1. InGaZnO₄ (amorphous), In atom (bonded to 5 O; to 6 O without the defect; 2.37 Å from the defect) at an O vacancy (charge +2; the missing O was bonded to 3 In and 1 Ga; nearest metals In at 2.2 Å, Ga at 2.4 Å, In at 2.4 Å, In at 2.6 Å and Ga at 3.4 Å): HSE06 on r²SCAN geometries (remark: such values missed their lab check, which had only other elements; a learned potential made the glass) quadrupole coupling C_Q of ¹¹⁵In 116 MHz
2. amorphous multicomponent oxide with In, Ga and Zn cations in a mole ratio of 2:1:1, In atom (bonded to 6 O at 2.05 to 2.31 Å), sample 7, generated by quenching, no defect introduced: LAK on r²SCAN geometries (remark: such values missed their lab check, which had only other elements; a learned potential made the glass) quadrupole coupling C_Q of ¹¹⁵In -292 MHz
3. amorphous In-Ga-O with In:Ga = 3:1, In atom (bonded to 4 O; to 5 O without the defect; 2.48 Å from the defect) at an O vacancy holding one H (charge +1; as H on metal; the missing O was bonded to 2 In and 1 Ga; nearest metals Ga at 1.8 Å, In at 2.6 Å, In at 2.6 Å, Ga at 2.9 Å and In at 3.6 Å): HSE06 on r²SCAN geometries (remark: such values missed their lab check, which had only other elements; a learned potential made the glass) quadrupole coupling C_Q of ¹¹⁵In 258 MHz
4. amorphous multicomponent oxide with In, Ga and Zn cations in a mole ratio of 3:1:2, In atom (bonded to 5 O and 1 H; to 6 O without the defect; 2.32 Å from the defect) at an O vacancy holding two H (charge +2; as one H on metal and a hydroxyl; the missing O was bonded to 4 In; nearest metals In at 2.0 Å, In at 2.2 Å, In at 2.3 Å, In at 2.5 Å and Ga at 3.5 Å): LAK on r²SCAN geometries (remark: such values missed their lab check, which had only other elements; a learned potential made the glass; includes a lasting rearrangement of the glass) quadrupole coupling C_Q of ¹¹⁵In -123 MHz
5. amorphous In-Ga-O with In:Ga = 2:1, In atom (bonded to 6 O at 2.10 to 2.45 Å), sample 2, generated by quenching, no defect introduced: r2SCAN (remark: such values missed their lab check, which had only other elements; a learned potential made the glass) quadrupole coupling C_Q of ¹¹⁵In -169 MHz, field-gradient asymmetry η 0.69
6. amorphous In-Ga-Zn oxide (In:Ga:Zn = 10:1:1), In atom (bonded to 5 O at 2.02 to 2.22 Å), defect-free, quenched sample 2: HSE06 on r²SCAN geometries (remark: such values missed their lab check, which had only other elements; a learned potential made the glass) quadrupole coupling C_Q of ¹¹⁵In -213 MHz
7. amorphous In-Ga-O with In:Ga = 1:1, In atom (neighbours O at 2.01, 2.11, 2.14, 2.16, 2.29 and 2.45 Å; nearest metal Ga at 3.10 Å; 2.45 Å from the defect) at an O vacancy (charge +2; the missing O was bonded to 1 In and 2 Ga; nearest metals Ga at 1.9 Å, In at 2.5 Å, Ga at 2.7 Å, In at 3.4 Å and Ga at 3.5 Å): r2SCAN (remark: such values missed their lab check, which had only other elements; a learned potential made the glass; includes a lasting rearrangement of the glass; the sign means little, as η is near 1) quadrupole coupling C_Q of ¹¹⁵In 288 MHz, field-gradient asymmetry η 0.99
8. amorphous In-Ga-Zn oxide (In:Ga:Zn = 2:2:1), In atom (bonded to 6 O at 2.13 to 2.27 Å), defect-free, quenched sample 7: r2SCAN (remark: such values missed their lab check, which had only other elements; a learned potential made the glass) quadrupole coupling C_Q of ¹¹⁵In 166 MHz, field-gradient asymmetry η 0.60
9. amorphous In-Ga-Zn oxide (In:Ga:Zn = 4:2:3), In atom (bonded to 5 O; to 6 O without the defect; 2.24 Å from the defect) at an O vacancy (charge +2; the missing O was bonded to 2 In and 2 Zn; nearest metals In at 2.2 Å, Zn at 2.3 Å, Zn at 2.4 Å, In at 2.5 Å and In at 3.4 Å): r2SCAN (remark: such values missed their lab check, which had only other elements; a learned potential made the glass) quadrupole coupling C_Q of ¹¹⁵In -254 MHz, field-gradient asymmetry η 0.43
10. amorphous In-Ga-Zn oxide (In:Ga:Zn = 2:1:2), In atom (bonded to 5 O and 1 H; to 6 O without the defect; 2.22 Å from the defect) at an O vacancy holding one H (charge -1; as H on metal; the missing O was bonded to 1 In, 1 Ga and 1 Zn; nearest metals Ga at 1.9 Å, Zn at 1.9 Å, In at 2.2 Å, In at 3.5 Å and Ga at 3.5 Å): r2SCAN (remark: such values missed their lab check, which had only other elements; a learned potential made the glass; it may ionize in a larger cell; metals trap two of the electrons, and in HSE06 such forms are almost never as stable as charge +1) quadrupole coupling C_Q of ¹¹⁵In -253 MHz, field-gradient asymmetry η 0.85
11. amorphous multicomponent oxide with In, Ga and Zn cations in a mole ratio of 4:1:1, In atom (bonded to 6 O at 2.15 to 2.25 Å), sample 4, generated by quenching, no defect introduced: HSE06 on r²SCAN geometries (remark: such values missed their lab check, which had only other elements; a learned potential made the glass) quadrupole coupling C_Q of ¹¹⁵In -152 MHz
12. amorphous multicomponent oxide with In, Ga and Zn cations in a mole ratio of 5:1:6, In atom (bonded to 6 O at 2.18 to 2.24 Å), sample 2, generated by quenching, no defect introduced: r2SCAN (remark: such values missed their lab check, which had only other elements; a learned potential made the glass) quadrupole coupling C_Q of ¹¹⁵In 113 MHz, field-gradient asymmetry η 0.67
13. In₂O₃ (amorphous), In atom (bonded to 6 O; to 5 O without the defect; 3.70 Å from the defect) at an O vacancy holding two H (charge +2; as one H on metal and a hydroxyl; the missing O was bonded to 4 In; nearest metals In at 1.9 Å, In at 2.2 Å, In at 2.3 Å, In at 2.5 Å and In at 3.7 Å): HSE06 on r²SCAN geometries (remark: such values missed their lab check, which had only other elements; a learned potential made the glass) quadrupole coupling C_Q of ¹¹⁵In -336 MHz
14. amorphous In-Ga oxide (In:Ga = 1:2), In atom (with a share of the trapped electrons; neighbours O at 2.20, 2.20, 2.22 and 2.40 Å; nearest metal Ga at 2.91 Å; 1.76 Å from the defect) at an O vacancy (charge 0; the missing O was bonded to 1 In and 3 Ga; nearest metals In at 1.8 Å, Ga at 1.9 Å, Ga at 2.3 Å, Ga at 2.3 Å and Ga at 3.2 Å): HSE06 on r²SCAN geometries (remark: such values missed their lab check, which had only other elements; a learned potential made the glass) quadrupole coupling C_Q of ¹¹⁵In 377 MHz, field-gradient asymmetry η 0.81
15. amorphous In-Zn-O with In:Zn = 5:1, In atom (bonded to 5 O; to 6 O without the defect; 2.59 Å from the defect) at an O vacancy (charge +2; the missing O was bonded to 4 In and 1 Zn; nearest metals Zn at 2.2 Å, In at 2.5 Å, In at 2.6 Å, In at 2.7 Å and In at 2.8 Å): LAK on r²SCAN geometries (remark: such values missed their lab check, which had only other elements; a learned potential made the glass) quadrupole coupling C_Q of ¹¹⁵In -172 MHz
16. amorphous multicomponent oxide with In, Ga and Zn cations in a mole ratio of 3:1:1, In atom (bonded to 5 O; 3.48 Å from the defect) at an O vacancy (charge +2; the missing O was bonded to 2 In, 1 Ga and 1 Zn; nearest metals Zn at 2.1 Å, In at 2.4 Å, Ga at 2.5 Å, In at 2.7 Å and Zn at 3.3 Å): LAK on r²SCAN geometries (remark: such values missed their lab check, which had only other elements; a learned potential made the glass; includes a lasting rearrangement of the glass) quadrupole coupling C_Q of ¹¹⁵In -210 MHz